crystal, space group, case, method, remark, result
a-Si₃N₄ surface bearing 4.3 NH₂ groups and 4.3 NH groups per nm², -, "reaction [C2H2N3]* + MoO2Cl2 → Cl* + [C2H2N3]MoO2Cl at a full inhibitor layer of 1,2,4-triazole (bound by triazole + NH2* → C2H2N3* + NH3; 3.4 per nm²), 1.16 nm² cell, gas at 10 Pa", transition-state theory on optB88-vdW//r2SCAN+rVV10, not checked against measurements; an unconfirmed saddle; its edge-sharing tetrahedra may be unusually reactive; one patch of a glass that a learned potential made; the slab has a lower form; with estimated vibrations, "log10 k_fwd (k_fwd in s⁻¹, adsorbed reactant) at 400 °C -0.7"
electron-impact dissociative attachment of RuOF gas forming RuO and F⁻, -, -, r2SCAN-D4//ωB97X-D3(BJ), not checked against measurements; a ground state's spin is unsure, thermodynamic threshold (T = 0 K) 1.21 eV
single Hf adatom on the Si-terminated (021) surface of C49-HfSi₂, -, ideal cut, RPBE, "not checked against measurements; another, rearranged cut of this plane is lower; this ideal face wouldn't be stable in equilibrium", "effective formation energy (stoichiometric bulk reference, 300 °C) 1.84 eV"
dissociation of CF₃CN into CF₃C and N in the gas phase, -, parent molecule: trifluoroacetonitrile, r2SCAN-D4//ωB97X-D3(BJ), not checked against measurements, 0 K bond dissociation energy 9.04 eV
"H-covered Ir(111) at a coverage of 15.7 H atoms/nm², starting from the clean surface", -, "removal of one surface atom as IrH(g), 0.76 nm² cell", rev-vdW-DF2//r2SCAN+rVV10, not checked against measurements; an upper bound, "removal energy at the easiest site found, with any ligands taken from the surface 7.38 eV"
gaseous CO2, -, name: carbon dioxide, ωB97X-D3(BJ), -, "harm. freq. (mode 1/4, ascending) 689 1/cm; harm. freq. (mode 2/4, ascending) 689 1/cm; harm. freq. (mode 3/4, ascending) 1393 1/cm; harm. freq. (mode 4/4, ascending) 2432 1/cm"
polar orthorhombic (Pca21) ZrO2 with Mg on 3.12% of the cation sites and compensating vacancies on 1.56% of the O sites, -, "(111) film at +1% biaxial strain, one quasi-random Zr31MgO63 cell, uniform polarization reversal with the polar and spacer layers swapping roles", r2SCAN+rVV10, this method missed its lab check; real films switch at far lower fields, "intrinsic Ec from the steepest slope of the path (forward) 8.3 MV/cm; backward-switching intrinsic Ec, from the steepest gradient of the energy–polarization path 6.9 MV/cm"
isolated bismuth adatom on an unsupported 2H-WS₂ monolayer, -, -, HSE06, such values missed their lab check, donor level (+1/0) above Ev 0.56 eV; donor level (+1/0) below Ec 1.80 eV; absolute (+1/0) transition level (vacuum level = 0) -5.56 eV
4H-SiC, -, point defect Nᵢ, HSE06, a lower state may be missing; a charge may not be stable; the host's gap may be too narrow; this method missed its lab check, double donor level (+2/+1) above Ev 0.11 eV; double donor level (+2/+1) below Ec 3.03 eV
the gas-phase reaction SbMe3 + HF → SbMe2F + CH4, -, -, ωB97M(2)//PBE0-D3(BJ), not checked against measurements, "heat of reaction at 298 K (ΔH, negative if exothermic) -82.7 kJ mol⁻¹"
clean GaAs(001)(2×4)-β2, -, "reaction Ga(C2H5)3(g) → Ga(C2H5)2* + C2H5* (dissociative adsorption; Ga(C2H5)2 goes to the As atom and C2H5 to the Ga atom) at a threefold atom at the trench's edge and the dimer atom that it bears (bare Ga and bare As), 2.55 nm² cell", ωB97M-V//r2SCAN+rVV10, not checked against measurements, "adsorption energy of the reactant before it reacts (negative values mean binding) -1.16 eV; energy of reaction, from isolated reactants to product -1.79 eV"
HCOO adsorbed on Ru(0001) precovered with 0.6 cymene per nm², -, "1.59 nm² cell, cymene: p-cymene", optB88-vdW//rev-vdW-DF2, the same calculation in rev-vdW-DF2 missed its lab check on clean surfaces, "energy of formation from H₂O(g), CH₄(g) and H₂(g) 0.48 eV"
ZrN, Fm3̄m, "randomly distributed substitutional O on N sites, 12.0 per 100 lattice sites, or 24% of the N sites", r2SCAN on PBEsol geometries, -, approximate percentage of the projected density of states at EF on Zr atoms 84 %; approximate percentage of the projected density of states at EF on N atoms 12 %; approximate percentage of the projected density of states at EF on O atoms 4 %
a-In–Ga–Zn–O with cation ratio In:Ga:Zn = 4:2:3, -, "O atom (bonded to 1 In, 1 Ga and 1 Zn at 1.80 to 2.05 Å), defect-free, quenched sample 5", HSE06 on r2SCAN geometries, such values missed their lab check; a learned potential made the glass, oxygen-17 quadrupolar coupling C_Q 3.59 MHz
PF₃⁻ + RhCl(PF₃) fragmentation channel in DEA to gaseous RhCl(PF₃)₂, -, -, B2GP-PLYP-D3(BJ)//ωB97X-D3(BJ), not checked against measurements; a ground state's spin is unsure, thermodynamic threshold (T = 0 K) 2.64 eV
amorphous indium gallium zinc oxide (In:Ga:Zn = 1:1:2 in atomic ratio) with interstitial oxygen, -, "at a site where it rests at charge 0 as a peroxide ion, with O bonded to Ga at 2.13 Å, Zn at 2.16 Å, In at 2.22 Å, and O bonded to Ga at 1.91 Å, Zn at 2.10 Å, Zn at 2.11 Å", HSE06 (relaxed in HSE06), "a learned potential made the glass; not checked against measurements, and a related check on crystals missed; one site in one model", acceptor level (0/-1) below Ec 0.63 eV; acceptor level (0/-1) above Ev 1.83 eV
a shorted capacitor of tetragonal (P4mm) BaTiO3 (001) between Rh-ended RhAl(001) electrodes, -, "17 cation planes thick, ending in BaO, CsCl-type RhAl strained to fit the film, abrupt single-domain model", TASK on r2SCAN+rVV10 geometries, the same calculation in HSE06 missed its lab check; the electrode is strained by up to 5.7%, Φn (P pointing away from the interface) 0.56 eV; electron barrier height for polarization directed toward the interface 0.50 eV; hole barrier Φh at the interface with negative bound polarization charge 2.07 eV; p-type Schottky barrier with polarisation pointing towards the interface 2.13 eV
the reactant complex of the gas-phase ligand exchange NbBr5 + SiH3N(CH3)2 → Nb(N(CH3)2)Br4 + SiH3Br, -, singlet, ωB97M-V//ωB97X-D3(BJ), not checked against measurements, "enthalpy minus the summed enthalpies of the isolated reactants, all at 298 K -68.3 kJ mol⁻¹"
amorphous InGaZnO4 of low density (5.24 g/cm³), -, -, r²SCAN, a learned potential made the glass, high-frequency relative permittivity (ε∞) 3.68; density 5.24 g/cm³
aqueous acid attack by H₃O⁺ on cluster-modeled SiCN (Si(NH₂)₃-CH₂SiH₃) with hydrolytic Si-C bond rupture, -, "3 further explicit waters, etchant at 1 mol/L, associative path", ωB97M-V/SMD//B3LYP-D4, this method missed its lab check, "electronic energy ΔE of the prereaction complex referenced to the free reactants -94.5 kJ mol⁻¹; electronic energy of TS1 (Si–O bond formation and 2 H transfers) relative to the separated reactants -35.8 kJ mol⁻¹; electronic energy of adduct IM1 with respect to the separated reactants -174.2 kJ mol⁻¹; electronic energy of the second transition state relative to the separated reactants (Si-O forms and 2 H transfers) -90.7 kJ/mol; ΔEel(separated reactants → adduct IM2) -183.2 kJ mol⁻¹; ΔEel(TS3, Si–C cleavage + H transfer) vs. separated reactants -29.5 kJ mol⁻¹"
gas-phase dissociation ZrF4(thf) → ZrF3(thf) + F, -, thf: tetrahydrofuran, B2GP-PLYP-D3(BJ)//ωB97X-D3(BJ), not checked against measurements, 0 K bond dissociation energy 6.78 eV
rock salt GaN with Zn on 8.33% of the cation sites and Si on 8.33% of the cation sites, -, "stress-free, one quasi-random Ga40Zn4Si4N48 cell", PBEsol, the same calculation in r2SCAN+rVV10 missed its lab check, total energy relative to the wurtzite structure 798.7 meV per formula unit
Ga replacing one Sn atom in isolated 1L puckered SnS, -, -, HSE06, one charge is never the lowest in HSE06 (negative U); such values missed their lab check, donor level (+1/0) above Ev 1.34 eV; donor level (+1/0) below Ec 0.89 eV; absolute (+1/0) transition level (vacuum level = 0) -3.87 eV; acceptor level (0/-1) above Ev 1.25 eV; acceptor level (0/-1) below Ec 0.98 eV; absolute (0/-1) transition level (vacuum level = 0) -3.96 eV
isolated neutral V–Bi atom pair, -, "lowest electronic state found, classical scattering by the repulsive part of the potential, by centre-of-mass energy", scalar-relativistic MP2, "not checked against measurements; less sure, as one determinant describes the pair poorly", MTCS at 100 eV 5.00 Å²; MTCS at 300 eV 3.08 Å²; MTCS at 1000 eV 1.66 Å²; MTCS at 3000 eV 0.891 Å²